Calculated properties

When interstitial Ni in amorphous TiO₂ (charge q = +2, average of all cells) is calculated with PBEsol on r2SCAN geometries (remark: not checked against measurements; a learned potential made the glass; a lower path may be missing; an electronic state is unsure), the Em (10 Å, from lowest-energy site) is 1.79 eV.
We ran PBEsol on r2SCAN geometries on interstitial Ag in amorphous La₂Si₂O₇ (charge q = 0, average of all cells) (remark: not checked against measurements; a learned potential made the glass) and found that its Em (10 Å, from lowest-energy site) is 1.57 eV.
When a single Tl impurity in porous organosilicate glass (SiCOH) with methyl groups numbering two-thirds of the Si atoms (charge q = +1, average of all cells) is calculated with PBEsol on r2SCAN geometries (remark: not checked against measurements; the glass is a bond-switching model; a saddle is unconfirmed), the Em (10 Å, from lowest-energy site) is 0.42 eV.
When interstitial Ga in amorphous TiO₂ (charge q = +3, average of all cells) is calculated with HSE06 on r2SCAN geometries (remark: not checked against measurements; a learned potential made the glass; a lower path may be missing), the Em (10 Å, from lowest-energy site) is 2.07 eV.
When an interstitial Ni in organosilicate glass (SiCOH) where methyl groups number one-third of the Si atoms (charge q = 0, average of all cells) is calculated with PBEsol on r2SCAN geometries (remark: not checked against measurements; the glass is a bond-switching model), the Em (10 Å, from lowest-energy site) is 1.20 eV.
We ran r2SCAN+rVV10 on r2SCAN geometries on interstitial Pt in amorphous Si₂N₂O (charge q = 0, average of all cells) (remark: not checked against measurements; a learned potential made the glass; the guest binds to a flaw of the glass in some cells) and found that its Em (10 Å, from lowest-energy site) is 3.15 eV.
We ran DD-PBE0 on r2SCAN geometries on one Ag atom dissolved in the fluorosilicate dielectric (SiOF) with 7% F (charge q = +1, average of all cells) (remark: not checked against measurements; the glass is a bond-switching model) and found that its Em (10 Å, from lowest-energy site) is 0.53 eV.
We ran DD-PBE0 on r2SCAN geometries on an extra Rh atom in amorphous Y2Si2O7 (charge +1, mean over cells) (remark: not checked against measurements; a learned potential made the glass) and found that its Em (10 Å, from lowest-energy site) is 2.75 eV.
We ran PBEsol on r2SCAN geometries on a single Rh impurity in phosphosilicate glass at 1 P : 8 Si (charge q = 0, average of all cells) (remark: not checked against measurements; the glass is a bond-switching model) and found that its Em (10 Å, from lowest-energy site) is 1.55 eV.
When an extra Ga atom in silicon-rich hydrogenated amorphous silicon nitride (SiN:H) with 13% H (charge +1, mean over cells) is calculated with r2SCAN+rVV10 on r2SCAN geometries (remark: not checked against measurements; the glass is a bond-switching model), the Em (10 Å, from lowest-energy site) is 1.87 eV.
We ran PBEsol on r2SCAN geometries on amorphous SiO₂ (densified) containing one interstitial Rh atom (charge q = +1, average of all cells) (remark: not checked against measurements; the glass is a bond-switching model) and found that its Em (10 Å, from lowest-energy site) is 0.91 eV.
When interstitial Al in amorphous La₂Hf₂O₇ (charge q = +3, average of all cells) is calculated with DD-PBE0 on r2SCAN geometries (remark: not checked against measurements; a learned potential made the glass; a lower path may be missing), the Em (10 Å, from lowest-energy site) is 3.02 eV.
When an extra Rh atom in amorphous SiOₓ with x = 1.5 (charge +1, mean over cells) is calculated with DD-PBE0 on r2SCAN geometries (remark: not checked against measurements; the glass is a bond-switching model; charge or spin leaves the guest in some cells; an electronic state is unsure; a lower path may be missing), the Em (10 Å, from lowest-energy site) is 3.51 eV.
We ran HSE06 on r2SCAN geometries on an extra Rh atom in amorphous Si4O5N2 (charge 0, mean over cells) (remark: not checked against measurements; a learned potential made the glass) and found that its Em (10 Å, from lowest-energy site) is 2.67 eV.
When interstitial Au in amorphous Si₃N₄ (charge q = +1, average of all cells) is calculated with DD-PBE0 on r2SCAN geometries (remark: not checked against measurements; a learned potential made the glass; the guest binds to a flaw of the glass in some cells; a lower path may be missing), the Em (10 Å, from lowest-energy site) is 3.82 eV.
We ran HSE06 on r2SCAN geometries on interstitial Zn in amorphous Ga₂O₃ (charge q = +2, average of all cells) (remark: not checked against measurements; a learned potential made the glass) and found that its Em (10 Å, from lowest-energy site) is 2.79 eV.
When an extra Ge atom in amorphous Ta3N5 (charge +4, mean over cells) is calculated with PBEsol on r2SCAN geometries (remark: not checked against measurements; a learned potential made the glass; a lower path may be missing), the Em (10 Å, from lowest-energy site) is 4.15 eV.
We ran r2SCAN+rVV10 on r2SCAN geometries on interstitial Fe in amorphous Si₃N₄ (charge q = 0, average of all cells) (remark: not checked against measurements; a learned potential made the glass; charge or spin leaves the guest in some cells; the guest binds to a flaw of the glass in some cells; an electronic state is unsure; a lower path may be missing) and found that its Em (10 Å, from lowest-energy site) is 2.94 eV.
When interstitial Co in amorphous Sc₂O₃ (charge q = 0, average of all cells) is calculated with HSE06 on r2SCAN geometries (remark: not checked against measurements; a learned potential made the glass; a lower path may be missing), the Em (10 Å, from lowest-energy site) is 1.85 eV.
When interstitial La in amorphous MgAl₂O₄ (charge q = +3, average of all cells) is calculated with DD-PBE0 on r2SCAN geometries (remark: not checked against measurements; a learned potential made the glass; a lower path may be missing), the Em (10 Å, from lowest-energy site) is 4.38 eV.
We ran HSE06 on r2SCAN geometries on interstitial Rh in amorphous La₂Si₂O₇ (charge q = +1, average of all cells) (remark: not checked against measurements; a learned potential made the glass) and found that its Em (10 Å, from lowest-energy site) is 2.32 eV.
When interstitial Rh in amorphous GeS₂ (charge q = +1, average of all cells) is calculated with r²SCAN (remark: not checked against measurements; a learned potential made the glass; the guest binds to a flaw of the glass in some cells; the glass settles at the lowest site, which raises the barrier), the Em (10 Å, from lowest-energy site) is 2.31 eV.
We ran r2SCAN+rVV10 on r2SCAN geometries on interstitial Ti in amorphous Si₃N₄ (charge q = +1, average of all cells) (remark: not checked against measurements; a learned potential made the glass; the guest binds to a flaw of the glass in some cells; a lower path may be missing) and found that its Em (10 Å, from lowest-energy site) is 4.02 eV.
We ran DD-PBE0 on r2SCAN geometries on a single Ag impurity in phosphosilicate glass at 1 P : 8 Si (charge q = +1, average of all cells) (remark: not checked against measurements; the glass is a bond-switching model) and found that its Em (10 Å, from lowest-energy site) is 1.10 eV.